InScYN3 in C2 by HSE06 -> calculated maximum gap around the Fermi energy 2.612 eV, calculated HOMO-LUMO gap 2.612 eV
(101) Pd4BaGe4 surface in I4/m, 8.3 Å film by optB86b-vdW (remark: doubtful: it includes the strain energy of another functional's geometry) -> surface energy γ 1.0 J m⁻²
NbSi7C8 in P-4m2, neutral Si vacancy (site 3 of 3), 64-atom cell by optB88-vdW -> density of states within about 0.4 eV of the Fermi energy 0.124 states/eV per atom
ordered HfS1.5Se0.5 in Pm, 2D slab, 1 layer by optB88-vdW (remark: doubtful) -> electron effective mass m* 0.41 m₀
Ir2Mn3CrTi6 in Amm2 by PBEsol -> density of states within about 0.4 eV of the Fermi energy 0.768 states/eV per atom, spin polarization around the Fermi energy -23.49 %, largest single-site spin moment (m_max) 0.951 Bohr magnetons, alloy formation enthalpy from the Cmmm parent compounds Ti6CrMn5 and Ti6CrIr5 -92.07 meV per atom
Sn6AgAu2Pd3 in C2/m by r2SCAN -> unit-cell parameter a 13.40 angstrom, lattice parameter b 4.187 angstrom, lattice parameter c 9.183 angstrom
Pt3Pd5W in Imm2 by EAM (force field) -> GH 49.58 GPa, polycrystalline Young's modulus (Hill) 138.9 GPa, max. Γ phonon freq. (computed cell) 189.5 cm-1, alloy formation enthalpy from the I4/mmm parent compounds WPt8 and WPd8 0.260 meV per atom, Hill-averaged Poisson ratio 0.401, vL (polycrystal) 4.336 km s⁻¹
CoMn2V3 in P4/mmm by SevenNet-0 (machine-learned potential) -> GH 34.19 GPa, polycrystalline Young's modulus (Hill) 97.20 GPa, C11 251.0 GPa, C12 190.3 GPa, C13 182.3 GPa, C33 245.2 GPa
GaSe in P-6m2, Cd substituting for Se (site 2 of 2), 1 in 16 by HSE06+D3(BJ) (remark: doubtful) -> substitution energy 3.5 eV
Ag8Sb in I4/mmm, (100) surface, 13.0 Å film by PET-OMat-S (machine-learned potential) -> surface energy γ 0.8 J m⁻²
CsPH in P1, neutral H vacancy (VH) (3-fold site), 36-atom cell by r2SCAN+D4 -> calculated maximum gap around the Fermi energy 1.153 eV, calculated HOMO-LUMO gap 1.153 eV
Sc4GaAlN2 in P-6m2, (11-20) surface, 4.8 Å film by r2SCAN -> surface energy γ 1.6 J m⁻²
NiPd7Pt4 in P-3m1 by r2SCAN -> density of states within about 0.4 eV of the Fermi energy 1.272 states/eV per atom, spin polarization around the Fermi energy -10.93 %, largest single-site spin moment (m_max) 1.123 Bohr magnetons
Y4AsSe3 in Pm-3m, La incorporated on the Y sublattice (LaY) (next to 2 As and 4 Se), 1 in 16 by r2SCAN (remark: doubtful: it includes the strain energy of another functional's geometry) -> substitution energy -0.2 eV
(0001) Au3Pd3Sc surface in R-3, 9.3 Å film by PBEsol -> electron work function 4.9 eV
ordered PbS0.125Se0.375Te0.5 in R-3m, neutral Pb vacancy (VPb) (next to 3 Se and 3 Te), 32-atom cell, from the pure elements by HSE06 (remark: doubtful: it includes the strain energy of another functional's geometry) -> formation enthalpy 2.6 eV
LaRhGa in P4/nmm, (100) surface, 10.7 Å film by LDA -> electron work function 3.5 eV
ordered AgInSe0.5Te1.5 in C2 by r2SCAN -> In–neighbour distance averaged over the 4 closest atoms 2.768 angstrom
Ni5PdFe4 in Pmmm by PBEsol+SOC -> net magnetization 1.4 μ_B/atom
(10-10) ordered PbS0.5Se0.25Te0.25 surface in R-3m, 3.7 Å film by r2SCAN+rVV10 -> surface energy γ 0.6 J m⁻²
Ti3WSi8 in C222, neutral Si vacancy (next to 5 Si, 4 Ti and 1 W), 24-atom cell, from the pure elements by PBEsol -> formation enthalpy 2.3 eV
ordered Cd0.25Hg0.25Zn0.5S in I-4, neutral Hg antisite on the Cd site (HgCd), 32-atom cell, from the pure elements by PET-OMat-S+D3(BJ) (machine-learned potential) -> formation enthalpy 1.0 eV
ZrSrAs2O8 in C2/m, Ge incorporated on the As sublattice (GeAs), 1 in 6 by r2SCAN+D3(BJ) -> net spin magnetic moment per cell 1 Bohr magnetons, largest single-site spin moment (m_max) 0.723 Bohr magnetons
(110) LaOH surface in F-43m, 7.9 Å film by r2SCAN+rVV10 -> EA 1.0 eV